Calculated properties

formula & symmetry & case & functional & electron work function [eV] \\
\hline
NbRh5 & Cmmm & (100) surface, 5.7 Å film & DFT (PBEsol) & 4.85 \\
GaPd$_2$Sr & P6$_3$/mmc & (10$\bar{1}$0)-oriented surface, 11.3-Å-thick slab & r2SCAN meta-GGA & 3.31 \\
Y$_2$Mg$_3$ & P4/mmm & (110)-oriented surface, 10.5-Å-thick slab & HSEsol & 3.64 \\
Al$_3$Co$_4$Ta & I4/mmm & (100)-oriented surface, 4.1-Å-thick slab & r2SCAN meta-GGA & 4.75 \\